compound & system & theory & remark & quadrupole coupling C_Q of ⁷¹Ga [MHz] & field-gradient asymmetry η \\
\hline
low-density amorphous structure of InGaZnO$_4$ at 5.24 grams per cubic centimetre & Ga atom (bonded to 4 O; 3.41 Å from the defect) at interstitial H (charge +1; as a hydroxyl; nearest metals Ga at 2.4 Å, Zn at 2.5 Å, Ga at 2.7 Å, Ga at 3.4 Å and Zn at 3.5 Å) & r²SCAN & such values missed their lab check; a learned potential made the glass & 15.2 & 0.76 \\